compound  space group  system  theory  remark  result
Si(100)-(2×1) surface made up of H–Si–Si–OH dimers with all OH groups on one side of the row  -  band of the antisymmetric deformation of CH3 bonded to Si (6 modes per cell) at the reacting site after the step O-H* + SiMe3(NMe2) → O-SiMe3* + HNMe2, cell area 1.2 nm²  rev-vdW-DF2  not checked against measurements; the product may have lower forms  surface-normal component of the infrared intensity per cell 6.4 km/mol
Mo3Al  Pm-3n, cubic  Cr3Si-type, (011)[100] shear, other stress components relaxed  GGA-PBEsol  -  true shear stress at a shear strain of 21% 20.4 GPa; true shear stress at a shear strain of 24.5% 22.5 GPa; true shear stress at a shear strain of 28% 24.0 GPa; true shear stress at a shear strain of 31.5% 24.4 GPa; true shear stress at a shear strain of 35% 23.6 GPa
amorphous Ga2O3  -  Ga atom (bonded to 4 O at 1.82 to 1.93 Å), defect-free, quenched sample 6  LAK on r2SCAN geometries  such values missed their lab check; a learned potential made the glass  ⁷¹Ga NMR quadrupolar coupling parameter C_Q -19.8 MHz
aqueous cleavage of the Si-O bond of Si(OSiH3)3-OH (a cluster model of SiO2) by OH⁻ with N(CH3)4⁺  -  3 extra explicit H2O, [preassociated etchant] = 1 M, associative mechanism  PBE0-D3(BJ)/SMD//B3LYP-D4  this method missed its lab check  effective activation Gibbs energy at 25 °C (maximum rise above the lowest preceding minimum, reactants included) 70.9 kJ mol⁻¹; log10 of the pseudo-first-order Eyring rate constant per bond in s⁻¹ at 25 °C and 1 mol/L preassociated etchant 0.4
HCOOH* decomposition to CHOH* + O* over Ir(211) in the presence of coadsorbed ethylcyclopentadienyl (EtCp) at 1.6 nm⁻²  -  surface cell area 1.82 nm²  harmonic transition-state theory on rev-vdW-DF2  this method missed its lab check on clean surfaces' barriers  log10 of the forward rate coefficient in s⁻¹ at 200 °C 5.7; log10 of the forward rate coefficient in s⁻¹ at 300 °C 6.8; log10 of the forward rate coefficient in s⁻¹ at 400 °C 7.7; log10 of the reverse rate coefficient in s⁻¹ per surface site at 300 °C, for unit coverages of the reacting species 0.7
8-formula-unit perovskite SrZrO3 cell containing 1 La and 1 Li in place of Sr atoms  -  minimum-energy configuration among those sampled, fully optimized, Pm symmetry, a ≤ b ≤ c in pseudocubic notation, monodomain, clamped-cell response at 0 K  DFT-LDA  not checked against measurements; the cell is polar, so this may be a frozen ferroelectric's response  secant permittivity along a between ±1 MV/cm 35.1; induced polarization P_ind (1 MV/cm, E ∥ a, stiffer sense) 2.97 μC cm⁻²; energy-storage density W at E = 1 MV/cm (E ∥ a, stiffer sense) 1.47 J/cm³; field-induced polarization along a at 1 MV/cm (softer sense) 3.07 μC cm⁻²; Wst (1 MV/cm, E ∥ a, softer sense) 1.55 J/cm³
CH2CC on the mixed aluminum/ruthenium-terminated RuAl (110) surface  -  -  rev-vdW-DF2  -  smallest bond length between C of the adsorbate and Ru of the surface 1.91 angstrom; smallest bond length between C of the adsorbate and Al of the surface 2.20 angstrom; longest C-C bond length in the adsorbate 1.42 angstrom; intramolecular C–H bond length of the adsorbed species 1.09 angstrom
alpha-Al2O3  R-3c  Ga on Al's site next to interstitial H, in its lowest form at each charge  DD-r2SCAN  not checked against measurements  (1+/1-) defect level above the top of the valence band 6.49 eV; shift per unit pressure of the (+1/-1) defect level measured from the valence band edge, ET − EV 6 meV/GPa; pressure coefficient of EC − ε(+1/-1) 44 meV/GPa
amorphous mixed oxide of indium, gallium and zinc in the atomic proportions 1:1:4  -  O atom (bonded to 2 In and 2 Zn; 3.31 Å from the defect) at an O vacancy (charge +2; the missing O was bonded to 2 In and 2 Zn; nearest metals Zn at 2.2 Å, Zn at 2.2 Å, Ga at 2.7 Å, In at 2.8 Å and In at 2.9 Å)  r2SCAN meta-GGA  not checked against measurements; a learned potential made the glass; without the cell's charged background, about 0.2 eV higher per unit of positive charge; with the core hole its sign may differ  initial-state ΔBE(O 1s) vs. the O mean in the defect-free film -0.17 eV; initial-state contribution to the O 1s binding energy shift, referenced to the same atom with no defect present -0.17 eV
missing O atom with F added, near the boundary of amorphous La2O3 on amorphous SiO2  -  a-La2O3 side of interface 1, d = 2.4 Å  HSE06 hybrid DFT  one site in one model; a lower structure may be missing; not checked against measurements  binding energy of F relative to a free F atom (positive if bound), Fermi level at the VBM of amorphous La2O3 3.69 eV; dissociation energy for release of a free F atom, EF at midgap of a-La2O3 6.06 eV
dissociation of adsorbed Si3H8 into adsorbed SiH3SiH2SiH2 and adsorbed H on Ni-terminated δ-Ni2Si(100), axes ordered b < a < c, at a PF3 precoverage of 2.9 nm⁻²  -  surface cell area 1.05 nm²  harmonic transition-state theory on rev-vdW-DF2  this method missed its lab check on clean surfaces' barriers; the layer rearranges into a higher form than its reference, and a lower one may exist  log10 of the reactive sticking coefficient at 300 °C, neglecting site blocking by the layer 0.0
second TS in the aqueous Si-O bond-breaking reaction between H3PO4 and the Si(OH)3-OSi(OSiH3)3 cluster model of SiO2  -  3 further explicit waters, etchant at 1 mol/L, associative path; at this point: H transfer  B3LYP-D4/C-PCM  -  d(Si–O) for the bond to the leaving group 1.849 angstrom; magnitude of the unstable-mode frequency 539 1/cm
InP  -  B–H defect pair (B_In–H_i), charge +1, atom: P with 1 H at 1.42 Å and 3 In at 2.56 Å, 1.4 Å from the defect  r2SCAN ΔSCF  such values missed their lab check, which had only other elements; one k-point can split like atoms by about 0.3 eV  P 2p core-electron binding energy shift (ΔCEBE) relative to the pristine lattice 0.68 eV; initial-state P 2p binding-energy shift with respect to the pristine crystal 0.41 eV; screening contribution to the P 2p binding-energy shift with respect to the pristine crystal 0.27 eV
adsorbed In monomer on ML 1T-SnS2  -  -  r2SCAN+rVV10  may depend on the cell and k-mesh  distance to the closest S atom at the energetically most favorable site 2.91 angstrom; adsorption height at the most stable site, measured from the clean surface's topmost atom 2.03 angstrom; Bader charge in the most favourable adsorption site 0.70 e; adatom spin moment magnitude (Hirshfeld) at the preferred adsorption site 0.00 μB
O diffusion along the Σ9 (114)[1-10] symmetric tilt grain boundary in bcc W  -  -  RPBE  the same calculation in r2SCAN missed its lab check  segregation energy from the energetically most favorable site in bulk tungsten (negative if exothermic) -2.84 eV
rhombohedral LaAlO3  R-3c, rhombohedral  Ca at the Al position (Ca_Al)  DD-RSH-CAM  a charge may not be stable; this method missed its lab check on levels  no-phonon line energy for electron trapping by the defect in charge state 0 5.06 eV; relaxation energy E_rel (electron capture, initial charge 0) 1.62 eV; average vibrational quantum for electron capture by a centre of charge 0 66 meV; lower-bound Huang-Rhys factor for capture of an electron by the defect with charge 0 24.6; classical energy barrier to non-radiative electron capture by the defect in charge state 0 1.82 eV; PL band maximum ħω_max for radiative capture of a CBM electron in charge state 0 3.44 eV
amorphous mixed oxide of indium, gallium and zinc in the atomic proportions 3:2:1  -  O atom (bonded to 2 In, 1 Ga and 1 Zn; 3.75 Å from the defect) at interstitial H (charge -1; as a hydroxyl; nearest metals In at 2.5 Å, In at 2.6 Å, Ga at 2.6 Å, In at 2.6 Å and In at 2.8 Å)  r2SCAN meta-GGA  not checked against measurements; a learned potential made the glass; it may ionize in a larger cell; metals trap two of the electrons, and in HSE06 such forms are almost never as stable as charge +1; without the cell's charged background, about 0.2 eV higher per unit of positive charge; with the core hole its sign may differ  initial-state ΔBE(O 1s) vs. the O mean in the defect-free film 0.65 eV; initial-state contribution to the O 1s binding energy shift, referenced to the same atom with no defect present -0.03 eV
ZrS2  P-3m1  cleavage on the (10-10) plane, 1T polytype, cut between atomic planes 1.06 Å apart, with S outermost on both sides  r2SCAN+rVV10  not checked against measurements  relaxed work of separation W_sep in the 1×1 surface cell (both surfaces combined) 1.586 J/m^2; rigid W_sep (both faces together, unrelaxed) 2.15 J/m^2; theoretical cohesive strength for rigid-block separation 14.6 GPa; crack opening at the maximum of the traction–separation curve 0.53 angstrom; unrelaxed cleavage energy per broken bond 1.44 eV
amorphous indium zinc oxide with an atomic In:Zn ratio of 2:1  -  O atom (bonded to 3 In and 1 Zn at 1.90 to 2.40 Å), defect-free, melt-quenched sample 7  r2SCAN with semicore states  such values missed their lab check; a learned potential made the glass  ¹⁷O C_Q 0.82 MHz
amorphous In-Zn oxide (In:Zn = 5:1)  -  In atom (bonded to 6 O; 3.77 Å from the defect) at an O vacancy holding one H (charge +1; as H on metal; the missing O was bonded to 4 In; nearest metals In at 2.1 Å, In at 2.2 Å, In at 2.2 Å, In at 2.4 Å and In at 3.8 Å)  r2SCAN meta-GGA  such values missed their lab check, which had only other elements; a learned potential made the glass; includes a lasting rearrangement of the glass  ¹¹⁵In NQCC (C_Q) 140 MHz; ηQ 0.86
GaSb  -  vacancy–H defect pair (V_Sb–H_i), ground-state configuration in each charge state  r2SCAN meta-GGA  not checked against measurements  P_min (q = 0), lowest principal value of the elastic dipole tensor Pij (P > 0 for expansion) -14.4 eV; median of the three elastic dipole tensor eigenvalues for the defect with charge 0 (positive when the crystal tends to expand) -3.7 eV; maximum eigenvalue of the elastic dipole tensor Pij for q = 0 (positive = expansive) 1.0 eV
SiO2/4H-SiC (polar faces)  -  Si atom (bonded to 3 C at 1.82 to 1.83 Å; 2.1 Å from the defect's centre; 6.1 Å into the 4H-SiC from the interface at the C face (000-1) of 4H-SiC) at a C vacancy (charge +2; 6.4 Å into the 4H-SiC from the interface at the Si face (0001) of 4H-SiC) in a stack  r2SCAN ΔSCF on HSE06 geometries  atoms' shifts narrowly missed their lab check; one small model of the interface; the frozen core made Si's shifts 12% too large in test molecules  XPS binding-energy shift of Si 2p from the same atom's defect-free value 1.05 eV
2H-MoSe2 (P63/mmc) substitutionally doped with iron to 6.7×10²⁰ cm⁻³ (4.17% of the molybdenum sites)  -  no SOC, bulk layered, periodic neutral dopants at the undoped r2SCAN+rVV10 lattice constants, mm2 site  r2SCAN on r2SCAN+rVV10 geometries  not checked against measurements; another form is close in energy, and other methods may prefer it  energy of the conduction valley at 0.25 of the way from K to H relative to the band edge in the undoped host 0.179 eV; change on doping in the energy of the conduction valley at 0.25 of the way from K to H relative to the band edge -0.021 eV; E_VBM − Ev(K) in the undoped host 0.322 eV; doping-induced change in the energy separation between the valence band maximum and the valence valley at K 0.084 eV
amorphous indium zinc oxide with an atomic In:Zn ratio of 1:2  -  O atom (bonded to 3 In and 1 Zn at 1.94 to 2.47 Å), defect-free, melt-quenched sample 7  r2SCAN with semicore states  such values missed their lab check; a learned potential made the glass  ¹⁷O C_Q 2.82 MHz
fluorinated m-ZrO2(-111) with 18.0 F/nm²  -  reaction Zr(NMe3)* + 4 F* → Zr vacancy + ZrF4(NMe3)(g) at a top Zr atom (originally bonded to 6 F; already out on the surface, 6.4 Å from its lattice site), rebuilt surface geometry, in-plane cell area 1.33 nm²  rev-vdW-DF2//r2SCAN+rVV10  not checked against measurements; the surface has many rebuilt forms, and lower ones may exist; the surface is metastable, as it has a lower form  energy change on desorption of the etch product 2.50 eV
monoclinic ZrO2  P21/c  Si on Zr's site next to Ta on Zr's site, charge -1  r2SCAN meta-GGA  such values missed their lab check  initial-state O 1s BE shift vs. pristine bulk (one atom, 4.3 Å from defect center) -0.34 eV; initial-state O 1s BE shift vs. pristine bulk (one atom, 4.9 Å from defect center) -0.28 eV; initial-state O 1s BE shift vs. pristine bulk (one atom, 5.5 Å from defect center) -0.26 eV
SiH3 adsorbed on the Ru/Si-terminated (110) facet of RuSi with CsCl-type structure at an Si precoverage of 8.2 per nm²  -  surface cell area 0.97 nm²  optB88-vdW//rev-vdW-DF2  the same calculation in rev-vdW-DF2 missed its lab check on clean surfaces; a pose with a barely broken bond is lower; an adsorbed state may be short-lived  E_f (vs. SiH4(g), H2(g)) -0.72 eV; weakening of adsorption relative to the clean surface (positive if weaker) 0.48 eV
amorphous indium gallium oxide with an atomic In:Ga ratio of 2:1  -  O atom (neighbours In at 2.08 Å (which has 5 O), In at 2.12 Å (5 O), In at 2.18 Å (5 O), In at 2.61 Å (6 O); 2.58 Å from the defect) at interstitial H (charge -1; as H on metal; nearest metals In at 1.9 Å, In at 1.9 Å, Ga at 2.3 Å, In at 3.2 Å and Ga at 3.3 Å)  LAK on r2SCAN geometries  such values missed their lab check; a learned potential made the glass; usually not the lowest form at this charge  ¹⁷O C_Q 3.42 MHz; ηQ 0.68
amorphous mixed oxide of indium, gallium and zinc in the atomic proportions 1:1:2  -  O atom (bonded to 1 In, 2 Ga and 1 Zn; to 2 Ga and 1 Zn without the defect; 2.40 Å from the defect) at interstitial H (charge -1; as H on metal; nearest metals Ga at 1.7 Å, Zn at 1.8 Å, Zn at 2.3 Å, Ga at 2.4 Å and Ga at 3.5 Å)  r2SCAN meta-GGA  not checked against measurements; a learned potential made the glass; usually not the lowest form at this charge; without the cell's charged background, about 0.2 eV higher per unit of positive charge; with the core hole its sign may differ  initial-state ΔBE(O 1s) vs. the O mean in the defect-free film -0.10 eV; initial-state contribution to the O 1s binding energy shift, referenced to the same atom with no defect present -0.31 eV
entrance-channel complex of the gas-phase Sn(OH)3Cl + H2O → Sn(OH)4 + HCl protolysis  -  singlet spin state  ωB97X-D3(BJ)  -  entropy relative to the separated reactants at 298 K and 1 bar -165.6 J/(mol K); Hirshfeld charge of the first reactant fragment -0.19 e
single Zr atom on freestanding 1T-PtSe2 monolayer with two Se vacancies at nearest sites on opposite faces  -  -  HSE06+rVV10 on r2SCAN+rVV10 geometries  not checked against measurements; may not be converged; assumes that the spin changes freely; leaving the opening costs more; at its deepest site the atom has taken the place of one Pt, which it pushed off; a lower state that displaces an atom of the sheet isn't counted  trans-sheet penetration energy barrier measured from the deepest adsorption or binding site 1.13 eV
bare bixbyite In2O3(111)  -  Cl atom (bonded to 2 In of the surface) of reacted Cl2 (split into Cl (on O) and Cl (on In)), coverage 0.56 per nm²  r2SCAN ΔSCF on r2SCAN+rVV10 geometries  not checked against measurements; other products may be lower  Cl 2p3/2 core-electron binding energy shift (ΔCEBE) relative to Cl bound to Cl in an isolated Cl2 molecule -4.39 eV; initial-state component of the Cl 2p3/2 binding-energy shift with respect to Cl bonded to one other Cl in the free Cl2 molecule -2.07 eV; final-state contribution to the Cl 2p3/2 core-level shift relative to Cl bonded to Cl in gas-phase Cl2 -2.32 eV